Simulation summary

DFT-r2SCAN predicts that intermetallic MnFeCo6 (Amm2, #38) has a density of 8.49 g/cm³, an energy above competing phases of 10 meV/atom, a cohesive energy of 4.62 eV/atom and a states at Fermi level of 0.70 per eV per atom.
r²SCAN+rVV10 predicts that Sr2Mg(BO3)2 (C2/m, #12) has a density of 4.29 g/cm³, an energy above competing phases of -35 meV/atom and a cohesive energy of 6.33 eV/atom.
DFT-r2SCAN gives scandium indium sulfide (ScIn3S6) (R3, #146) a density of 4.38 g/cm³, an energy above competing phases of 38 meV/atom and a cohesive energy of 3.97 eV/atom.
r²SCAN+rVV10 predicts that lithium strontium germanide (LiSr2Ge3) (Fmmm, #69) has a density of 4.50 g/cm³, an energy above competing phases of -2 meV/atom, a cohesive energy of 3.61 eV/atom and a states at Fermi level of 0.19 per eV per atom.